* TiTa2Mo in P42/mmc: EAM (force field) G_Hill 66.06 GPa, modulus of elasticity (Hill average) 176.1 GPa, frequency of the highest optical mode at Γ in the computed cell 260.2 cm-1, energy relative to the Fm-3m ordering -2.914 meV per atom, Poisson's ratio (Voigt–Reuss–Hill average) 0.333, polycrystalline longitudinal sound velocity 4.656 km/s
* Fe3CoPdCu in P3m1: PET-OMat-S (machine-learned potential) G_Hill 48.13 GPa, modulus of elasticity (Hill average) 131.6 GPa, second-order elastic constant C11 276.4 GPa, second-order elastic constant C12 126.7 GPa, second-order elastic constant C13 96.29 GPa, second-order elastic constant C33 289.3 GPa
* Al4B2As5Sb in P3m1, on the lattice of Ga4B2As5Sb: DFT-PBEsol G_Hill 41.62 GPa, modulus of elasticity (Hill average) 106.7 GPa, second-order elastic constant C11 135.3 GPa, second-order elastic constant C12 46.72 GPa, second-order elastic constant C13 46.50 GPa, second-order elastic constant C33 188.7 GPa
* trigonal Cd3HgSeTe3 in P3m1, #156: DFT-PBEsol G_Hill 13.40 GPa, modulus of elasticity (Hill average) 36.46 GPa, second-order elastic constant C11 62.30 GPa, second-order elastic constant C12 37.30 GPa, second-order elastic constant C13 29.80 GPa, second-order elastic constant C33 71.99 GPa
* orthorhombic IrSeBr in Pmmn, #59: rVV10 G_Hill 26.98 GPa, modulus of elasticity (Hill average) 66.50 GPa, Poisson's ratio (Voigt–Reuss–Hill average) 0.232
* La2Pt2In in P4/mbm: SevenNet-0 (machine-learned potential) G_Hill 12.28 GPa, modulus of elasticity (Hill average) 35.07 GPa, second-order elastic constant C11 85.74 GPa, second-order elastic constant C12 81.21 GPa, second-order elastic constant C13 72.79 GPa, second-order elastic constant C33 110.2 GPa
* cubic intermetallic WCu7 in Fm-3m, #225, on the lattice of WRh7: PET-OMat-S (machine-learned potential) G_Hill 26.79 GPa, modulus of elasticity (Hill average) 72.73 GPa, second-order elastic constant C11 106.4 GPa, second-order elastic constant C12 74.52 GPa, second-order elastic constant C44 37.94 GPa, Poisson's ratio (Voigt–Reuss–Hill average) 0.358
* antifluorite K2O in Fm-3m: DFT (LDA) G_Hill 15.93 GPa, modulus of elasticity (Hill average) 41.93 GPa, second-order elastic constant C11 77.04 GPa, second-order elastic constant C12 18.57 GPa, second-order elastic constant C44 10.35 GPa
* orthorhombic cesium magnesium tin silicide (Cs4Mg2SnSi) in Amm2, #38: PET-OMat-S (machine-learned potential) G_Hill 4.52 GPa, modulus of elasticity (Hill average) 11.86 GPa, Poisson's ratio (Voigt–Reuss–Hill average) 0.313, polycrystalline longitudinal sound velocity 2.244 km/s, isotropic aggregate VS 1.172 km/s, θD from elastic constants 109.0 K
* Ga5NP4 in Imm2: PET-OMat-S (machine-learned potential) G_Hill 54.92 GPa, modulus of elasticity (Hill average) 135.0 GPa, Poisson's ratio (Voigt–Reuss–Hill average) 0.229, hardness (Vickers, empirical estimate) 8.293 GPa, polycrystalline longitudinal sound velocity 6.026 km/s, isotropic aggregate VS 3.572 km/s
* orthorhombic intermetallic CoCu3 in Pmmn, #59: EAM (force field) (remark: not the ground state) G_Hill 52.96 GPa, modulus of elasticity (Hill average) 140.2 GPa, Poisson's ratio (Voigt–Reuss–Hill average) 0.323, polycrystalline longitudinal sound velocity 4.797 km/s, isotropic aggregate VS 2.451 km/s, θD from elastic constants 359.6 K
* monoclinic rubidium strontium zinc sulfide (Rb2SrZn2S4) in C2/m, #12: DFT-PBEsol G_Hill 16.79 GPa, modulus of elasticity (Hill average) 41.82 GPa, Poisson's ratio (Voigt–Reuss–Hill average) 0.245, polycrystalline longitudinal sound velocity 3.662 km/s, isotropic aggregate VS 2.128 km/s